DFT results

LiPtFeF6 [No. 163] by r2SCAN meta-GGA -> net spin moment 0.3 μB per atom
molybdenum diselenide, free-standing 2D crystal, constrained to the MoS2 lattice by RPBE -> VBM depth below vacuum 5.0 eV
ordered As2Se1.5S1.5, free-standing 2D crystal, +1% uniaxial strain along the shortest lattice vector by GLLB-SC -> electron band mass 0.99 m_e
LuPtSn [P-62m], +3% biaxial strain in the (0001) plane by r2SCAN meta-GGA -> mean density of states in a window of roughly ±0.2 eV centred on E_F 0.289 states/eV per atom, mean in-plane normal stress in the tension-positive convention 3.652 GPa
Fe2PtPd [No. 123], spins antiparallel between neighbouring (100) planes by DFT (PBEsol) -> c-axis lattice parameter 3.877 Å, crystal density 12.94 g/cm^3, average distance from each atom to its closest neighbor 2.621 Å
Al3B3N4As2 [No. 156] by TPSS -> mean density of states in a window of roughly ±0.4 eV centred on E_F 0.127 states/eV per atom
GeSi2N4 [No. 11], ε_biax = -2.4% in the (001) plane by DFT (PBEsol) -> mean in-plane normal stress in the tension-positive convention -10.49 GPa
anatase TiO2 [I41/amd], +0.5% biaxial strain in the (110) plane by DFT (PBEsol) -> energy relative to the unstrained structure 0.296 meV/atom, mean in-plane normal stress in the tension-positive convention 1.050 GPa